Computed values

Br2FTi in P42/mmc
functional: r²SCAN+rVV10
remark: the magnetic order is undecided
net spin moment: 0.25 μB/atom

Ruddlesden-Popper Al2O7Sm2Sr
functional: PBE
ρ: 6.55 g/cm3
ΔE vs. competing phases: 9 meV atom⁻¹